TaNbAsP (Imm2) by PET-MAD-S 1.6 (machine-learned potential) (remark: without LO-TO splitting) => top optical phonon 356 cm⁻¹